When Al substituting for Pt in Ti3Rh2Pt2 (C2/m) (1 in 8) is calculated with r2SCAN+rVV10, the substitution energy is 0.56 eV.

We ran MS1 on bromine-site iodine (I_{Br}) (site 1 of 4) in MoBr3 (Pmmn) (on 1 of 24 sublattice sites) and found that its net spin moment of the cell is 0.000 μB and its largest spin moment on one atom is 2.127 μB.

We ran r²SCAN on a neutral Pd vacancy (site 3 of 4) in Ca2Pd7GaP3 (I-4m2) (26-atom cell, from the pure elements) and found that its formation energy is 1.27 eV.

We ran MS1 on the (010) surface of Ag2In (Pnma) (6.3 Å film) (remark: doubtful: it includes the strain energy of another functional's geometry) and found that its surface energy is 0.82 J/m².

We ran GGA-PBEsol on a neutral O vacancy (next to 3 Mn and 1 Ni) in NiMn2O4 (Imma) (28-atom cell) (remark: doubtful: the moment doesn't fit the electron count, so bands are partly filled on this k-mesh) and found that its net spin moment of the cell is 1.467 μB and its largest spin moment on one atom is 3.961 μB.

We ran r2SCAN+D3(BJ) on CaO4Cl2 (Ccce) and found that its hole mass (harmonic mean over directions) is 3.149 m_e.

When a neutral palladium monovacancy (V_{Pd}) (next to 2 Co, 6 Ni and 4 Pd) in Co2Pd3Ni3 (Cm) (calculated in a cell of 24 atoms) is calculated with r²SCAN, the mean outward shift of the defect site's first shell of neighbours is -0.063 Å and the largest shift of a host atom is 0.116 Å.

When a SrCrF6(11-20) slab (R-3m) (slab thickness = 10.7 Å) is calculated with vdW-DF2 (remark: doubtful: it includes the strain energy of another functional's geometry), the surface energy is 0.29 J/m².

We ran GGA-PBEsol on Ga2AlP3 (I-4m2) and found that its volume is 20.2 Å³ per atom.

When a ScPd2AgGa2(11-20) slab (P-3m1) (slab thickness = 8.8 Å) is calculated with MACE-MPA-0 (machine-learned potential), the surface energy is 1.09 J/m².

We ran MACE-MPA-0 (machine-learned potential) on Co2Ni3 (C2/m) and found that its shear modulus (Hill average) is 114.6 GPa, its Young's modulus (Hill average) is 293.1 GPa, its highest zone-centre vibration of the computed cell is 252.4 cm⁻¹, its Poisson's ratio (Hill average) is 0.279, its longitudinal speed of sound in a polycrystal is 6.483 km/s and its transverse speed of sound in a polycrystal is 3.587 km/s. In experiments on Co0.4Ni0.6 (alloy, Fm-3m), the Young's modulus is 199.07 GPa (film, electrodeposited).

When NaSi3Ge3 (Cmc21) is calculated with GGA-PBEsol, the density is 3.822 g/cm³, the mean distance to the nearest neighbour is 2.519 Å, the lattice constant a is 4.233 Å, the lattice constant b is 10.77 Å, the lattice constant c is 12.40 Å and the mean distance from Si to its 4 nearest neighbours is 2.421 Å.

When magnesium-site manganese (Mn_{Mg}) in B2 MgTb (dopant: Mn, 12.5%) is calculated with PBEsol+DMFT, the largest lasting moment of a d shell in the paramagnet is 3.384 μB and the largest instantaneous moment of a d shell is 3.559 μB.

We ran GGA-PBEsol on chromium-site titanium (Ti_{Cr}) (8-fold site) in Cr4VTe8 (P-3m1) (on 1 of 8 sublattice sites) and found that its substitution energy is -1.75 eV.

We ran HSE06 on a CdAl4Sb4S(11-20) slab (R3m) (slab thickness = 8.7 Å) and found that its mean distance to the nearest neighbour is 2.558 Å, its distance between the film's outermost nuclei is 7.179 Å and its shortest distance between two atoms is 2.200 Å.

When Au2Cu (I4/mmm) is calculated with HSEsol+SOC, the computed band gap is 0.00 eV.

When Ba2P (Cmce) is calculated with SOGGA, the density of states within about 0.4 eV of the Fermi level is 0.706 states/eV per atom.

When gallium-site lead (Pb_{Ga}) in ordered In0.75Ga0.25Se (P3m1) (on 1 of 4 sublattice sites) is calculated with r2SCAN+D3(BJ) (remark: doubtful: the moment doesn't fit the electron count, so bands are partly filled on this k-mesh), the net spin moment of the cell is 0.773 μB and the largest spin moment on one atom is 0.098 μB.

We ran HSE06 on a neutral manganese-on-rhodium antisite (Mn_{Rh}) (next to 6 Ga and 2 Mn) in MnRh3Ga2 (P-3m1) (calculated in a cell of 36 atoms) and found that its density of states within about 0.4 eV of the Fermi level is 0.168 states/eV per atom, its spin polarisation near the Fermi level is 3.78 %, its net spin moment of the cell is 32.14 μB and its largest spin moment on one atom is 4.217 μB.

When mercury-site indium (In_{Hg}) in Sr2HgO2Br2 (C2/m) (on 1 of 4 sublattice sites) is calculated with r²SCAN, the net spin moment of the cell is 1 μB and the largest spin moment on one atom is 0.202 μB.

We ran GGA-PBEsol on Cd substituting for Ga (5-fold site) in La2Au4ZnGa3 (P-4m2) (1 in 12) (remark: doubtful) and found that its substitution energy is 0.72 eV.

When the (11-20) surface of CdHgS2 (P3m1) (8.3 Å film) is calculated with PET-OMat-S (machine-learned potential), the surface energy is 0.22 J/m².

When the (110) surface of MgZr3Co2 (P4/mmm) (8.6 Å film) is calculated with r²SCAN (remark: doubtful), the work function is 3.73 eV.

When a two-dimensional crystal of La2PbI2 (R-3m) (N = 2 layers) is calculated with HSE06+D3, the mean distance to the nearest neighbour is 3.264 Å, the height between the outermost atoms is 18.43 Å and the mean spacing of the layers is 10.93 Å.